## Rh_2 cluster on NH2/H-terminated Si(100)-(2×1) (one NH2 and one H per dimer, all NH2 on the same side of the dimer row), energetically lowest form found, including reactive binding to the surface
PBEsol results
remark: the same calculation in r2SCAN+rVV10 missed its lab check; may include a change of the surface itself; an atom lies within the surface; it reacts with the surface, and a lower structure may well be missing
binding energy per atom against isolated adatoms (positive if bound): 0.24 eV
energy per atom relative to the bulk metal: 0.43 eV
binding energy per atom against free atoms (positive if bound): 6.24 eV

## Ir_3 cluster on TiN(111) with NH at 100% of the next-layer N sites, lowest-energy structure found, unreacted with the surface
r2SCAN+rVV10 results
remark: this method missed its lab check; rests on an intact structure that is metastable against reacting with the surface; an idealized termination
binding energy per atom against isolated adatoms (positive if bound): 0.90 eV
energy to detach one atom as an isolated adatom: 1.82 eV
energy per atom relative to the bulk metal: 3.68 eV
binding energy per atom against free atoms (positive if bound): 3.90 eV

## 5-atom Ru cluster on a single sheet of h-BN, lowest-energy structure found, unreacted with the surface
r2SCAN+rVV10 results
remark: this method missed its lab check
binding energy per atom against isolated adatoms (positive if bound): 2.43 eV
energy to detach one atom as an isolated adatom: 3.80 eV
energy per atom relative to the bulk metal: 3.35 eV
binding energy per atom against free atoms (positive if bound): 3.32 eV
energy to split into adsorbed clusters of 3 and 2 atoms: 4.71 eV

## a 2-atom Au cluster on bare GaAs(110), lowest form found, unreacted with the surface
HSE06+D3(BJ)//r2SCAN+rVV10 results
remark: the same calculation in r2SCAN+rVV10 missed its lab check
binding energy per atom against isolated adatoms (positive if bound): 0.50 eV
energy to detach one atom as an isolated adatom: 1.00 eV
binding energy per atom against free atoms (positive if bound): 2.76 eV

## supported Ir_4 cluster on a graphene sheet, lowest-energy structure found, unreacted with the surface
PBEsol results
remark: the same calculation in r2SCAN+rVV10 missed its lab check
binding energy per atom against isolated adatoms (positive if bound): 2.71 eV
energy to detach one atom as an isolated adatom: 4.03 eV
energy per atom relative to the bulk metal: 3.85 eV
binding energy per atom against free atoms (positive if bound): 4.52 eV
energy to split into adsorbed clusters of 2 and 2 atoms: 3.81 eV

## a 5-atom Ti cluster on Ir(111), lowest form found, unreacted with the surface
RPBE results
remark: the same calculation in r2SCAN+rVV10 missed its lab check
binding energy per atom against isolated adatoms (positive if bound): -0.48 eV
energy to detach one atom as an isolated adatom: -0.85 eV
energy per atom relative to the bulk metal: -0.80 eV
binding energy per atom against free atoms (positive if bound): 5.62 eV
energy to split into adsorbed clusters of 3 and 2 atoms: -1.12 eV

## Pd ad-cluster of 5 atoms on Co(0001), lowest-energy structure found, unreacted with the surface
RPBE results
remark: the same calculation in r2SCAN+rVV10 missed its lab check; a larger cell may hold a lower, longer shape
binding energy per atom against isolated adatoms (positive if bound): 0.21 eV
energy to detach one atom as an isolated adatom: 0.39 eV
binding energy per atom against free atoms (positive if bound): 3.05 eV
energy to split into adsorbed clusters of 3 and 2 atoms: 0.35 eV

## Ir_6/SiO2(101) (α-cristobalite, 2.4 OSiMe3 nm⁻², 2.4 OH nm⁻²), lowest-energy structure found, unreacted with the surface
rev-vdW-DF2 results
remark: the same calculation in r2SCAN+rVV10 missed its lab check; may include a change of the surface itself; an atom lies within the surface; rests on an intact structure that is metastable against reacting with the surface
binding energy per atom against isolated adatoms (positive if bound): 2.60 eV
energy to detach one atom as an isolated adatom: 3.91 eV
energy per atom relative to the bulk metal: 3.15 eV
binding energy per atom against free atoms (positive if bound): 4.56 eV
energy to split into adsorbed clusters of 4 and 2 atoms: 4.79 eV
energy to split into adsorbed clusters of 3 and 3 atoms: 4.46 eV